Calculated properties

At the PET-OMat-S (machine-learned potential) level, TiTaSi2 (Immm) shows an average volume per atom of 15.3 Å3/atom.
According to MACE-MPA-0 (machine-learned potential), Cd2ZrTiO6 (R3) has an average volume per atom of 13.4 Å3/atom.
At the GGA-PBE level, Ti3VWSi3 (P6322) shows an average volume per atom of 14.9 Å3/atom.
According to DFT-LDA, Al3Ge (P63/mmc) has an average volume per atom of 16.4 Å3/atom.
According to rigid-ion Morse (force field), TiSnO4 (Cmmm) has an average volume per atom of 11.2 Å3/atom.
According to DFT-LDA, CsKH2F4 (I422) has an average volume per atom of 14.8 Å3/atom.
At the r2SCAN+rVV10 level, InGaSe2 (Cm) (remark: doubtful: it relaxed to a cell whose proportions differ from the given one's by over 8%) shows an average volume per atom of 25.6 Å3/atom.
According to GGA-PBEsol, In2PAs (R3m) has an average volume per atom of 26.8 Å3/atom.